Computed values

Formula, Space group, Method, Result
Ac2MnO2Se2, P-4m2, r²SCAN, in-plane (ab) hole effective mass 2.1 m₀; effective mass of holes in the c direction 5.9 m₀
C₁₄H₉CuNO₅, "P2₁, no. 4", r2SCAN+rVV10, nitrogen electric field gradient (V_zz) -4.62 ×10²¹ V/m²; η of the EFG at N 0.12; magnitude of the N quadrupole coupling constant 2.28 MHz; highest-frequency N NQR line 1.78 MHz; copper electric field gradient (V_zz) -9.04 ×10²¹ V/m²; η of the EFG at Cu 0.09